DFT results

H interstitial defect in amorphous InGaZnO₄, cooling rate = 270 K/ps, q = +1, hydroxyl, r(O–Zn) = 1.91 Å, r(O–In) = 2.19 Å, r(H···O) = 1.94 Å for the next-nearest O | r2SCAN meta-GGA (remark: a learned potential made the glass; this method's wavenumbers just missed their lab check) | harmonic O-H stretching frequency: 3543 1/cm | O-H bond length: 0.975 Å | net atomic charge of H from Bader analysis: 0.61 e